Q: What does transition-state theory on r2SCAN+rVV10 give for the reaction Ru(tmm)(CO)3 → Ru(tmm)(CO)2* + CO (Ru(tmm)(CO)3 = tricarbonyl(trimethylenemethane)ruthenium) at a full inhibitor layer of butylphosphonic acid (bound by BuPO3H2 + OH* → PC4H10O3* + H2O; 3.4 per nm²), less one molecule per cell, on amorphous TiO2 surface bearing 4.1 OH groups per nm² (cell footprint 1.46 nm², gas pressure set to 10 Pa) (remark: not checked against measurements; a lower path may exist; no saddle was found; one patch of a glass that a learned potential made; the products lie above the transition state; the reference layer relaxed to a lower form; with estimated vibrations)?
A: The log10(r_net / s⁻¹) per site at 150 °C, competing reactions neglected is -24.6, the log10(r_net / s⁻¹) per site at 250 °C, competing reactions neglected is -20.0 and the log10(r_net / s⁻¹) per site at 350 °C, competing reactions neglected is -16.8.

Q: What does transition-state theory on optB88-vdW//r2SCAN+rVV10 give for the reaction O-H* + Hf(NMe2)4 → O-Hf(NMe2)3* + HNMe2 (Hf(NMe2)4 = tetrakis(dimethylamido)hafnium) at a full inhibitor layer of (dimethylamino)trimethylsilane (bound by SiMe3(NMe2) + H* → SiC3H9* + C2H7N; 2.7 per nm²) on a-MoO3 with 4.1 OH/nm² (Mo native oxide model) (cell footprint 1.46 nm², gas pressure set to 10 Pa) (remark: not checked against measurements; a surface atom is drawn up, over an unknown barrier; from a constrained structure, not a true saddle; may be too low, as electrons probably enter the slab's coarsely sampled conduction band; one patch of a glass that a learned potential made; the top may be a constrained point on the way into the layer; with estimated vibrations)?
A: The log10(r_net / s⁻¹) per site at 150 °C, competing reactions neglected is -1.8, the log10(r_net / s⁻¹) per site at 250 °C, competing reactions neglected is -2.2 and the log10(r_net / s⁻¹) per site at 350 °C, competing reactions neglected is -2.4.

Q: What does transition-state theory on r2SCAN+rVV10 give for the reaction O-H* + ZnEt2 → O-ZnEt* + C2H6 (ZnEt2 = diethylzinc) at a full inhibitor layer of (dimethylamino)trimethylsilane (bound by SiMe3(NMe2) + H* → SiC3H9* + C2H7N; 2.8 per nm²) on amorphous SiO2 with 4.1 OH per nm² (1.45 nm² cell, gas at 10 Pa) (remark: not checked against measurements; one patch of a glass that a learned potential made; the slab has a lower form; with estimated vibrations)?
A: The log10(r_net / s⁻¹) per site at 150 °C, competing reactions neglected is -6.3, the log10(r_net / s⁻¹) per site at 250 °C, competing reactions neglected is -5.4 and the log10(r_net / s⁻¹) per site at 350 °C, competing reactions neglected is -4.8.

Task: estimate the transition-state theory on optB88-vdW//r2SCAN+rVV10 result for the reaction Si-H* + MoCl5 → Si-MoCl4* + HCl on dimerized Si(100)-(2×1) surface saturated with one H atom per dimer atom (cell footprint 1.18 nm², gas pressure set to 10 Pa) (remark: r2SCAN+rVV10 missed its lab check on sticking probabilities; with estimated vibrations).
Answer: log10(r_net / s⁻¹) per site at 150 °C, competing reactions neglected 0.1, log10(r_net / s⁻¹) per site at 250 °C, competing reactions neglected 0.0, log10(r_net / s⁻¹) per site at 350 °C, competing reactions neglected 0.0 and log10(r_net / s⁻¹) per site at 450 °C, competing reactions neglected 0.0

Q: What does transition-state theory on ωB97M-V//r2SCAN+rVV10 give for the reaction O-H* + MoO2Cl2 → O-MoO2Cl* + HCl at a full inhibitor layer of pyridine (bound by pyridine → pyridine*; 0.9 per nm²) on amorphous Al2O3 with 7.2 OH per nm² (1.11 nm² cell, gas at 10 Pa) (remark: not checked against measurements; one patch of a glass that a learned potential made; the slab has a lower form; with estimated vibrations)?
A: The log10(r_net / s⁻¹) per site at 250 °C, competing reactions neglected is 3.4, the log10(r_net / s⁻¹) per site at 400 °C, competing reactions neglected is 4.1 and the log10(r_net / s⁻¹) per site at 550 °C, competing reactions neglected is 3.9.

Q: What does transition-state theory on r2SCAN+rVV10 give for the reaction Ru(tmm)(CO)3 → C7H5O3Ru* + H* (by C-H scission; Ru(tmm)(CO)3 = tricarbonyl(trimethylenemethane)ruthenium) at a full inhibitor layer of acetylacetone (enol) (bound by Hacac → C5H7O2* + ½ H2; 2.7 per nm²) on bare Co(0001) surface (cell footprint 1.47 nm², gas pressure set to 10 Pa) (remark: not checked against measurements; an unconfirmed saddle; assumes that the H is carried off; the inhibitors move aside, over an unknown barrier; the top may be a constrained point on the way into the layer; with estimated vibrations)?
A: The log10(r_net / s⁻¹) per site at 150 °C, competing reactions neglected is -18.0, the log10(r_net / s⁻¹) per site at 250 °C, competing reactions neglected is -14.8 and the log10(r_net / s⁻¹) per site at 350 °C, competing reactions neglected is -12.7.

Task: estimate the transition-state theory on r2SCAN+rVV10 result for the reaction Hf(MeCp)2Me(OMe) → C14H19HfO* + H* (by C-H scission; Hf(MeCp)2Me(OMe) = methoxo(methyl)bis(methylcyclopentadienyl)hafnium) at a full inhibitor layer of acetylacetone (enol) (bound by Hacac → C5H7O2* + ½ H2; 2.5 per nm²) on bare Ru(0001) surface (cell footprint 1.57 nm², gas pressure set to 10 Pa) (remark: not checked against measurements; assumes that the H is carried off; with estimated vibrations).
Answer: log10(r_net / s⁻¹) per site at 150 °C, competing reactions neglected -10.8, log10(r_net / s⁻¹) per site at 250 °C, competing reactions neglected -9.6 and log10(r_net / s⁻¹) per site at 350 °C, competing reactions neglected -8.7

Task: estimate the transition-state theory on rev-vdW-DF2//r2SCAN+rVV10 result for the reaction [C5H4N]* + HfI4 → I* + [C5H4N]HfI3* at a full inhibitor layer of pyridine (bound by pyridine → C5H4N* + ½ H2; 4.7 per nm²), less one molecule per cell, on bare Cu(111) surface (cell footprint 1.48 nm², gas pressure set to 10 Pa) (remark: not checked against measurements; a higher saddle may lie on the way; a product has no bond to the surface, and might desorb; the product can fall back, so it assumes a further step that takes 1 s; with estimated vibrations).
Answer: log10(r_net / s⁻¹) per site at 150 °C, competing reactions neglected 3.8, log10(r_net / s⁻¹) per site at 250 °C, competing reactions neglected 0.6 and log10(r_net / s⁻¹) per site at 350 °C, competing reactions neglected -1.8

Task: estimate the transition-state theory on r2SCAN+rVV10 result for the reaction [C2H3O2]* + AlMe2(OiPr) → Me* + [C2H3O2]AlMe(OiPr)* (AlMe2(OiPr) = isopropoxodimethylaluminium) at a full inhibitor layer of acetic acid (bound by AcOH → C2H3O2* + ½ H2; 7.4 per nm²), less one molecule per cell, on bare W(110) surface (cell footprint 1.48 nm², gas pressure set to 10 Pa) (remark: not checked against measurements; the product can fall back, so it assumes a further step that takes 1 s; with estimated vibrations).
Answer: log10(r_net / s⁻¹) per site at 150 °C, competing reactions neglected -25.7, log10(r_net / s⁻¹) per site at 250 °C, competing reactions neglected -23.9 and log10(r_net / s⁻¹) per site at 350 °C, competing reactions neglected -22.5

Task: estimate the transition-state theory on rev-vdW-DF2//r2SCAN+rVV10 result for the reaction Mo(NtBu)2(NMe2)2 → Mo(NtBu)2(NMe2)* + NMe2* (Mo(NtBu)2(NMe2)2 = bis(tert-butylimido)bis(dimethylamido)molybdenum) at a full inhibitor layer of ethanol (bound by EtOH → C2H5O* + ½ H2; 6.7 per nm²), less one molecule per cell, on bare TiN(100) (1.78 nm² cell, gas at 10 Pa) (remark: not checked against measurements; a product has no bond to the surface, and might desorb; the product can fall back, so it assumes a further step that takes 1 s; with estimated vibrations).
Answer: log10(r_net / s⁻¹) per site at 150 °C, competing reactions neglected -28.9, log10(r_net / s⁻¹) per site at 250 °C, competing reactions neglected -27.0 and log10(r_net / s⁻¹) per site at 350 °C, competing reactions neglected -25.7

Q: What does transition-state theory on rev-vdW-DF2//r2SCAN+rVV10 give for the reaction MoCl5 → MoCl4* + Cl* at a full inhibitor layer of acetic acid (bound by AcOH + OH* → C2H3O2* + H2O; 3.8 per nm²) on disordered RuO2 layer on Ru(0001), with 3.8 OH per nm² (a model of ruthenium's native oxide) (cell footprint 1.57 nm², gas pressure set to 10 Pa) (remark: not checked against measurements; its electronic state is in doubt; one patch of a glass that a learned potential made; other bonds change too; the product can fall back, so it assumes a further step that takes 1 s; with estimated vibrations)?
A: The log10(r_net / s⁻¹) per site at 250 °C, competing reactions neglected is -0.3, the log10(r_net / s⁻¹) per site at 400 °C, competing reactions neglected is -3.5 and the log10(r_net / s⁻¹) per site at 550 °C, competing reactions neglected is -5.5.

Q: What does transition-state theory on rev-vdW-DF2//r2SCAN+rVV10 give for the reaction BuSH → C4H9S* + H* (BuSH = butanethiol) on bare Mo(110) surface (cell footprint 1.12 nm², gas pressure set to 10 Pa) (remark: this method missed its lab check on sticking probabilities; with estimated vibrations)?
A: The log10(r_net / s⁻¹) per site at 150 °C, competing reactions neglected is 4.4, the log10(r_net / s⁻¹) per site at 250 °C, competing reactions neglected is 4.4, the log10(r_net / s⁻¹) per site at 350 °C, competing reactions neglected is 4.3 and the log10(r_net / s⁻¹) per site at 450 °C, competing reactions neglected is 4.3.